First-principles data

| Crystal | Case | Functional | Remark | Result |
|---|---|---|---|---|
| initially bare Ru(0001), after adsorbing 7.9 Br per nm² | 0.76 nm² cell | r²SCAN+rVV10 | from a provisional projection | back-bond strength as mean ICOHP before modification, Ru–Ru bonds that stay intact at surface Ru bonding to 1 added Br -1.57 eV; post-modification mean ICOHP of surviving Ru-Ru back bonds at surface Ru bonded to 1 added Br -1.52 eV |
| F/RuAl(110) with 4.0 F atoms nm⁻² adsorbed on the originally clean surface | 1.00 nm² supercell | r²SCAN+rVV10 | a rebuilt layer, which a real surface needn't reach; from a provisional projection; r2SCAN+rVV10's magnetism here may be an artefact | average Al-Ru back-bond ICOHP before surface modification (bonds that stay intact, surface Al that receives 1 added F) -1.86 eV; final-state average ICOHP of the unbroken back bonds to Ru of surface Al atoms having 1 added F neighbours -1.88 eV |